* NbPtCo2 in Amm2: PET-OMat-S (machine-learned potential) compression modulus 222 GPa
* Li1 Na1 Te2 Zn1 in I-4m2: r2SCAN calculated electronic band gap 1.7 eV
* As4 Ga7 P1 Sb2 in R3m: HSE06 calculated electronic band gap 0.3 eV
* P4 Se1 Y5 in R-3m: PBEsol D(E) averaged from about 0.2 eV below to about 0.2 eV above E_F 0.191 states/eV per atom
* N1 Sn1 Ti2 in P63/mmc, ε_biax = +1% in the (0001) plane: AM05 D(E) averaged from about 0.2 eV below to about 0.2 eV above E_F 0.717 states/eV per atom
* Ge1 Si5 in C222, biaxially strained by +3% in the (001) plane, cell otherwise fixed: GW (G₀W₀@HSE06) calculated electronic band gap 1.0 eV
* CaMn2Sb2 in P-3m1, on the lattice of CaMn2Bi2: r2SCAN net magnetic moment μ 2.0 Bohr magnetons per atom
* Au3 Hf1 Na1 Te4 in P-43m, ε_biax = +2.4% in the (001) plane: HSE06 electron effective mass m* 0.17 mₑ
* W4Se5Te3 in Cm: rev-vdW-DF2 (remark: doubtful) electron effective mass m* 0.48 mₑ
* ZrNb2Si2C5 in P3m1, P3m1 order with 20% unlike pairs: r2SCAN V/N 13 Å^3/atom
* Cu1 S4 Zn3 in P-43m: SevenNet-0 (machine-learned potential) ΔE_f -0.6 eV atom⁻¹
* Cl2 Sr2 Te1 in R-3m: rev-vdW-DF2 calculated electronic band gap 2.7 eV
* Ag7 Cu1 in C2/m: PBEsol (remark: without LO-TO splitting) highest Γ-point phonon frequency 190 cm^-1
* O1 P3 Zr4 in Cmmm: rev-vdW-DF2 D(E) averaged from about 0.2 eV below to about 0.2 eV above E_F 0.543 states/eV per atom
* Ca1 O3 Sb1 in C2/m: r2SCAN elastic Debye temperature θ_D 435.1 K
* C5 Fe1 O5 in C2/c, external pressure of 2 GPa: LDA+U (remark: doubtful) hole conductivity effective mass (directional harmonic mean) 4.832 mₑ
* Ca1 Li2 Mg2 N6 Si2 Sr1 in C2: PBEsol calculated min. direct gap 3.234 eV
* O4 Ti1 Zr1 in Pmmm, -1.2% [010] uniaxial strain: r2SCAN (remark: doubtful) electron effective mass m* 0.96 mₑ
* Ba2 Mg1 N1 Ru1 in P4/mmm: SevenNet-0 (machine-learned potential) (remark: without LO-TO splitting) highest Γ-point phonon frequency 472 cm^-1
* Br4 Cl2 Cs1 Li1 Te1 in C2, external pressure of 2 GPa: PBEsol (remark: doubtful: two programs disagree under PBEsol) hole conductivity effective mass (directional harmonic mean) 3.443 mₑ
* Ag4 In1 Sb1 Sn2 in I4/mmm: rVV10 V/N 25 Å^3/atom
* H1 Na1 Se1 in P21/m: PBE0 elastic Debye temperature θ_D 198.1 K
* Mo3 Se6 Ta1 Te2 in Cm, +2% [100] uniaxial strain: rVV10 calculated electronic band gap 0.0 eV
* Ag3 Nb1 S3 Se1 in R3m: PBEsol V/N 27 Å^3/atom